{"compound": "Cl-terminated Ge(111) (one Cl per surface Ge atom)", "system": "etch step (*Ge)3GeCl + H2O(g) → (*Ge)3Ge(OH) + HCl(g) (H2O replacing Cl), 1.25 nm² cell", "method": "HSE06-D3(BJ)//r2SCAN+rVV10 with a ωB97M-V cluster correction", "remark": "r2SCAN+rVV10 missed its lab check on barriers", "barrier height ΔE‡ above the adsorbed pre-reaction complex [eV]": 1.00, "barrier height relative to the separated reactants [eV]": 0.90, "reverse barrier height measured from the adsorbed product state [eV]": 0.58, "effective activation energy Ea,eff (largest rise from any state to any subsequent state, desorption included) [eV]": 1.00}
{"compound": "HfO2 in non-crystalline form", "system": "reaction Hf-O + H2 → Hf-H + H-O of one molecule with one Hf-O bond, at the bond with the lowest transition state found", "method": "rev-vdW-DF2 on r2SCAN+rVV10 geometries", "remark": "barely checked against measurements; a learned potential made the glass; probably about 0.2 eV too low, to judge by coupled cluster on molecules; the search is unsure in glasses with a metal; the attacked bond doesn't fully break; a higher saddle may lie on the way", "barrier to reaction from the molecule's energetically most favourable state beside the bond [eV]": 0.67}
{"compound": "H-covered Si(001)-2×1", "system": "reaction Si2H6(g) + H* → Si2H5* + H2(g) (exchange with a surface group; the molecule's Si atom gives one of its own H atoms to the leaving group, and takes the surface's) at a surface Ge atom next to Si, 2.36 nm² cell", "method": "ωB97M-V//r2SCAN+rVV10 with a CCSD(T) cluster correction", "remark": "not checked against measurements", "ΔE‡ (from the adsorbed state) [eV]": 2.42, "transition state energy with respect to the isolated reactants [eV]": 1.93, "activation energy of the reverse reaction starting from the adsorbed products [eV]": 2.49, "Ea,overall incl. desorption (largest energy increase from any state to a later one) [eV]": 2.42}
{"compound": "Si(100)-(2×1) with H-Si-Si-H surface dimers", "system": "reaction Si-H* + Hf(NEtMe)4 → Si-Hf(NEtMe)3* + HNEtMe (ligand exchange on a hydrogen-ended surface), 1.18 nm² cell", "method": "rev-vdW-DF2//r2SCAN+rVV10", "remark": "not checked against measurements; a lower path may exist; crowded by its periodic images", "ΔE‡ (from the adsorbed state) [eV]": 0.56, "transition state energy with respect to the isolated reactants [eV]": -0.23, "activation energy of the reverse reaction starting from the adsorbed products [eV]": 0.07}